Calculated properties

With r2SCAN+rVV10, we obtain for AlGaAs2 (112) [zincblende (110)]/Si (110), fit 3 an ideal work of separation (W_sep) of 2.58 J m-2, a shortest distance across the interface of 2.37 Å and an interfacial dipole of -0.350 eV.
With r2SCAN+rVV10, we obtain for Si3Ge (112) [diamond structure (110)]/SnTe (110) an ideal work of separation (W_sep) of 1.21 J m-2, a shortest distance across the interface of 2.57 Å and an interfacial dipole of 0.432 eV.
Calculations on TlBiS2 (0001)/CuInSe2 (101) with r2SCAN+rVV10 yield an ideal work of separation (W_sep) of 0.386 J m-2, a shortest distance across the interface of 2.71 Å and an interfacial dipole of -0.308 eV.
Calculations on PtS (112)/rhombohedral Al2O3 (0001), fit 2 with r2SCAN+rVV10 yield an ideal work of separation (W_sep) of 1.17 J m-2, a shortest distance across the interface of 2.27 Å and an interfacial dipole of 0.0616 eV.
With r2SCAN+rVV10, we obtain for Ti (0001)/MgMoN2 (0001) (remark: this method failed a lab check: work of separation) an ideal work of separation (W_sep) of 2.03 J m-2.
Calculations on MnAs (10-11)/Cu (110), fit 3 with r2SCAN+rVV10 yield an ideal work of separation (W_sep) of 2.23 J m-2, a shortest distance across the interface of 2.36 Å and a Φ(film) − Φ(substrate) of -1.08 eV.
Calculations on monoclinic Ga2O3 (100)/MgSe (100) with r2SCAN+rVV10 yield an ideal work of separation (W_sep) of 0.465 J m-2, a shortest distance across the interface of 2.07 Å and an interfacial dipole of -0.0318 eV.
With r2SCAN+rVV10, we obtain for Na2Se (111)/Na2S (111) an ideal work of separation (W_sep) of 0.672 J m-2, a shortest distance across the interface of 2.79 Å and an interfacial dipole of 0.00996 eV.
With r2SCAN+rVV10, we obtain for the interface between RuAl (110) and BeO (10−10) (remark: this method failed a lab check: a work of adhesion's change between two substrates) a separation work of 0.930 J m-2, an adhesion work (no more than twice the surface energy of the metal) of 0.927 J m-2 and a contact angle (CA) of 131 °.
With r2SCAN+rVV10, we obtain for Fm-3m BaSe(100) on P63/mmc BaAgSb(10-10) an ideal work of separation (W_sep) of 0.632 J m-2, a shortest distance across the interface of 2.55 Å and an interfacial dipole of -0.672 eV.
Calculations on Pm-3m ErMg(111) on P-3m1 ThCu2P2(0001) with r2SCAN+rVV10 (remark: this method failed a lab check: work of separation) yield an ideal work of separation (W_sep) of 2.12 J m-2.
With r2SCAN+rVV10, we obtain for ZnGeO3 (0001)/Ge2Sb2Te5 (0001) an ideal work of separation (W_sep) of 0.469 J m-2, a shortest distance across the interface of 2.88 Å and an interfacial dipole of 0.695 eV.